DFT results

Within hybrid DFT (HSE06), NiRh4 (space group R-3m, #166) is found to have a theoretical E_g of 0.00 eV.
Within DFT (PBEsol), Ta2VPd12 (space group I4/m) is found to have a theoretical E_g of 0.00 eV.
AgPt8 (space group I4/mmm, #139) was studied in hybrid DFT (HSE06), where its theoretical E_g equals 0.00 eV.
Within GW (G0W0 from r2SCAN), LiS (space group I4/mmm, #139) is found to have a theoretical E_g of 3.48 eV.
Within hybrid DFT (HSE06), Ni2TaSi2 (space group I4/mmm, #139) is found to have a theoretical E_g of 0.00 eV.
Ni2FeMn3 (space group P4/mmm, #123) was studied in DFT (r2SCAN), where its theoretical E_g equals 0.00 eV.
Within TPSS, RuS2 (space group P6_3/mmc, #194) is found to have a theoretical E_g of 0.00 eV. Experiment gives RuS2 (Pa-3) a band gap of 1.38 eV.
Within vdW-DF-C09, ZrAl2BaO6 (space group P2_1/c, #14) is found to have a theoretical E_g of 3.99 eV.
Within DFT (r2SCAN), Zn2Cd5Se3Te4 (space group R3m, #160) (applied [1-100]–[11-20] shear of +2.25%) is found to have a theoretical E_g of 0.58 eV.
Within HSE06+D3(BJ), C23H11F5O2S2 (space group P-1, #2) (under 1.5 GPa) (remark: doubtful: the cell isn't fully relaxed) is found to have a theoretical E_g of 2.32 eV.
Within DFT (LDA), Cr2Mo2C3 (space group C2/m, #12) is found to have a theoretical E_g of 0.00 eV.
Within DFT (r2SCAN), Ag3Pt4Cr (space group I4/mmm, #139) is found to have a theoretical E_g of 0.00 eV.
Ti2Cl3Br3 (space group Amm2) was studied in vdW-DF3-opt1 (remark: doubtful: the gap is so narrow that the bands may be crossed or inverted), where its theoretical E_g equals 0.05 eV.
ZrSe3 (space group P2_1/m, #11) ((001) in-plane biaxial strain of +3%, no out-of-plane cell relaxation) was studied in HSE03, where its theoretical E_g equals 1.20 eV. Experiment gives unstrained ZrSe3 (ZrSe3 type, P21/m) an optical gap of 1.25 eV.
Within HSE06+D3, C3H9ClSi (space group P21/m) (+1.8% shear strain between [001] and [010]) is found to have a theoretical E_g of 7.24 eV.
MgZn3S2Se2 (space group Cmm2) was studied in SOGGA11-X, where its theoretical E_g equals 4.87 eV.